Calculated properties

crystal; theory; remark; rate per path of hopping on the terrace (100 °C) [s⁻¹]; rate per path of hopping on the terrace (250 °C) [s⁻¹]; rate per path of hopping on the terrace (400 °C) [s⁻¹]
isolated Cu adatom at an Co-alloyed A-type step edge on Cu(111) (Co in alternate edge sites); transition-state theory on PBEsol; "the same calculation in r2SCAN+rVV10 missed its lab check on barriers; the added element's arrangement is assumed; only a scale, as the barrier is under 3 kT"; 1.8e+11; 3.6e+11; 5.2e+11